Simulation summary

compound	symmetry	functional	B_0 [GPa]
InLuOSe₂	P4/nmm	MACE-MPA-0 (machine-learned potential)	68
BiRu₂BaP	I4mm	HSE06	69